Calculated properties

BaSrTi2O6 in P4mm by DFT-PBEsol (remark: doubtful: it includes the strain energy of another functional's geometry) -> formation energy per atom -3.20 eV atom⁻¹
La2RuNiO6 in P4/mmm by DFT-PBEsol -> formation energy per atom -2.22 eV atom⁻¹
Ni2Ag3Al3 in P4mm by DFT-r2SCAN -> formation energy per atom -0.05 eV atom⁻¹
cubic PbTiO3 by DFT-r2SCAN -> formation energy per atom -2.52 eV atom⁻¹; vs measured: PbTiO3 (distorted CaTiO3 type, P4mm): formation enthalpy = -286.5 kcal/mol (298 K)
ordered In0.5Ga0.5P in P-4m2 by DFT-r2SCAN -> formation energy per atom -0.42 eV atom⁻¹
ordered In0.5Al1.5Se3 in Cm by DFT-PBEsol -> formation energy per atom -0.69 eV atom⁻¹
SnSbBr in P3m1 by TPSS (remark: doubtful: it includes the strain energy of another functional's geometry) -> formation energy per atom -0.14 eV atom⁻¹
Ru2GeO in P-6m2 by DFT-PBEsol -> formation energy per atom -0.02 eV atom⁻¹
Sr2ScAsO6 in P4/mmm by WC (remark: doubtful: it includes the strain energy of another functional's geometry) -> formation energy per atom -2.72 eV atom⁻¹
ordered Mg0.875Zn0.125Se in Cmmm by MACE-MPA-0 (machine-learned potential) -> formation energy per atom -1.14 eV atom⁻¹
CdMg2ZnO4 in Pm by DFT-PBEsol -> formation energy per atom -1.96 eV atom⁻¹
TaWMo2P4 in Pmm2 by RPBE -> formation energy per atom -0.62 eV atom⁻¹
PbSiGe2 in Pmm2 by PET-OMAD-S (machine-learned potential) -> formation energy per atom 0.23 eV atom⁻¹
CdInAlO4 in Imma by SCAN (remark: doubtful: it includes the strain energy of another functional's geometry) -> formation energy per atom -2.20 eV atom⁻¹
MgCd2ZnTe4 in I-4 by DFT-PBE -> formation energy per atom -0.56 eV atom⁻¹
Pt3Cd in Pm-3m by DFT-PBE -> formation energy per atom -0.16 eV atom⁻¹
TaSSe in P-6m2 by r2SCAN+rVV10 (remark: doubtful: it includes the strain energy of another functional's geometry) -> formation energy per atom -1.07 eV atom⁻¹
Mo4S5SeTe2 in P3m1 by rev-vdW-DF2 -> formation energy per atom -0.75 eV atom⁻¹
AgCoAs2O7 in P21 by PBE+U -> formation energy per atom -1.37 eV atom⁻¹
AlBNP in P-6m2 by PBE+D3(BJ) -> formation energy per atom -0.46 eV atom⁻¹
BaSrPb2O6 in P4/mmm by SevenNet-l3i5 (machine-learned potential) -> formation energy per atom -1.65 eV atom⁻¹
ordered AlSb0.25As0.75 in P-43m by rSCAN -> formation energy per atom -0.52 eV atom⁻¹
SbNb2AsO10 in Pm by DFT-r2SCAN -> formation energy per atom -2.02 eV atom⁻¹
Sr3Pt2O7 in C2/m by DFT-PBEsol -> formation energy per atom -1.75 eV atom⁻¹